formula & system & functional & remark & ¹⁷O QCC (C_Q) [MHz] & EFG tensor asymmetry \\
\hline
amorphous InGaZnO4 of low density (4.75 g/cm³) & O atom (bonded to 1 In, 1 Ga and 1 Zn; 3.97 Å from the defect) at interstitial H (charge -1; as a hydroxyl; nearest metals Ga at 2.3 Å, Zn at 2.5 Å, Ga at 2.7 Å, Ga at 2.8 Å and Zn at 3.0 Å) & r²SCAN & such values missed their lab check; a learned potential made the glass; it may ionize in a larger cell; metals trap two of the electrons, and in HSE06 such forms are almost never as stable as charge +1; includes a lasting rearrangement of the glass & 5.01 & 0.66 \\